a shorted capacitor of wurtzite Ga0.67Sc0.33N (0001) between Ag(111) electrodes, 8 cation planes thick, ordered alloy with zigzag chains of the rarer cation, fcc Ag strained to fit the film, abrupt single-domain model / r²SCAN+rVV10 (remark: not checked against measurements) / lowest eigenvalue of the in-plane strain tensor of the electrode matched to the film (tension positive) -0.9 % / principal strain ε_max of the electrode constrained to the film lattice (negative if compressive) -0.9 %
slab of Pca2_1 HfO2(111) in contact on both sides with the (111) surface of short-circuited nickel electrodes, 6 cation planes thick, fcc Ni strained to fit the film, abrupt single-domain model, polarization counted from cubic fluorite / r²SCAN+rVV10 (remark: not checked against measurements) / lowest eigenvalue of the in-plane strain tensor of the electrode matched to the film (tension positive) -3.5 % / principal strain ε_max of the electrode constrained to the film lattice (negative if compressive) -0.9 %
short-circuited TaN(111)/Hf0.5Zr0.5O2(001)/TaN(111) capacitor with Ta-terminated electrodes and monoclinic P21/c Hf0.5Zr0.5O2, 8 cation planes thick, ordered alloy, clamped to the polar phase's lattice, twofold axis a along the polar phase's long axis, rock-salt TaN strained to fit the film, abrupt single-domain model / r²SCAN+rVV10 (remark: not checked against measurements) / lowest eigenvalue of the in-plane strain tensor of the electrode matched to the film (tension positive) -2.6 % / principal strain ε_max of the electrode constrained to the film lattice (negative if compressive) -2.4 %